Simulation summary

* Ca4GaSnN2 (Amm2, orthorhombic): DFT-r2SCAN bulk elastic modulus 54 GPa
* ZrGa2 (Cmmm, orthorhombic): DFT-r2SCAN bulk elastic modulus 109 GPa
* BaCa2RuO5 (Immm, orthorhombic): DFT-r2SCAN bulk elastic modulus 132 GPa
* Co2Ge (Pnma, orthorhombic): DFT-r2SCAN bulk elastic modulus 202 GPa